InGaZnO4 with an amorphous structure, O atom (of a hydroxyl; neighbours Ga at 2.02 Å (which has 5 O), Zn at 2.02 Å (5 O), Ga at 2.08 Å (5 O); H at 0.970 Å; 0.97 Å from the defect) at interstitial H (charge +1; as a hydroxyl; nearest metals Ga at 2.4 Å, Ga at 2.7 Å, Zn at 2.7 Å, Ga at 2.8 Å and Ga at 3.2 Å); LAK ΔSCF on r2SCAN geometries (remark: a learned potential made the glass; includes a lasting rearrangement of the glass; without the cell's charged background, about 0.2 eV higher per unit of positive charge); O 1s BE shift vs. mean O BE of the defect-free film: 2.09 eV